First-principles data

According to PBEsol, intermetallic MnCoPd (#107) has a mass density of 9.780 g/cm3, an average distance from each atom to its closest neighbor of 2.454 Å, a length of lattice vector a of 2.877 Å, a unit-cell edge length c of 9.038 Å and an average of the 10 shortest interatomic distances from the Pd site of 2.665 Å. According to HSEsol, ScInGa2O6 (R3) (+1.5% biaxial strain in the (0001) plane) has a computed band gap Eg of 4.24 eV.